First-principles data

ordered Ga0.25Al0.75P in P-43m, #215, Mo interstitial, an ordered alloy by DD-RSH-CAM (remark: a lower state may be missing; less sure for a partly filled d or f shell; this method missed its lab check) -> transition level above valence band (+2/+1) 0.70 eV, transition level below conduction band (+2/+1) 1.76 eV, transition level above valence band (+1/0) 1.28 eV, transition level below conduction band (+1/0) 1.18 eV
hexagonal lanthanum sesquioxide, pair made of Y incorporated on the La sublattice and Hf incorporated on the La sublattice, in its lowest form at each charge by r2SCAN meta-GGA (remark: not checked against measurements) -> transition level above valence band (0/-1) 4.13 eV, pressure coefficient of the transition level's height above the valence band (0/-1) 16 meV/GPa, pressure coefficient of the transition level's depth below the conduction band (0/-1) -14 meV/GPa
ordered Mg0.25Zn0.75Se in P-43m, #215, Mo incorporated on the Zn sublattice, an ordered alloy by DD-RSH-CAM (remark: less sure for a partly filled d or f shell) -> transition level above valence band (+2/+1) 1.03 eV, transition level below conduction band (+2/+1) 2.35 eV, transition level above valence band (+1/0) 1.86 eV, transition level below conduction band (+1/0) 1.51 eV, transition level above valence band (0/-1) 2.90 eV, transition level below conduction band (0/-1) 0.47 eV
surplus Rh atom in BPSG with three B and two P atoms per 14 Si atoms, mean over cells' lowest sites by r2SCAN meta-GGA (remark: not checked against measurements; the glass is a bond-switching model) -> transition level above valence band (+2/+1) 0.60 eV, transition level above valence band (+1/0) 3.22 eV, transition level above valence band (0/-1) 3.68 eV
1T-hafnium(IV) sulfide, Ir incorporated on the Hf sublattice by DD-RSH-CAM (remark: spin-orbit coupling matters here, and is left out; less sure for a partly filled d or f shell) -> transition level above valence band (0/-1) 0.26 eV, transition level below conduction band (0/-1) 1.81 eV
hafnon (hafnium(IV) silicate), pair made of the O vacancy and N incorporated on the O sublattice, in its lowest form at each charge by HSE06 hybrid DFT (remark: its two charges lie on unlike sites or axes; not checked against measurements) -> transition level above valence band (+2/+1) 1.93 eV, pressure coefficient of the transition level's height above the valence band (+2/+1) -13 meV/GPa, pressure coefficient of the transition level's depth below the conduction band (+2/+1) 37 meV/GPa
cubic aluminium arsenide, Re incorporated on the Al sublattice by HSE06 hybrid DFT (remark: spin-orbit coupling matters here, and is left out; less sure for a partly filled d or f shell) -> transition level above valence band (+1/0) 0.74 eV, transition level below conduction band (+1/0) 1.35 eV
Mg3CdTe4 in P-43m, B on Te's site, an ordered alloy by DD-RSH-CAM (remark: spin-orbit coupling matters here, and is left out) -> transition level above valence band (-1/-2) 2.66 eV, transition level below conduction band (-1/-2) 0.69 eV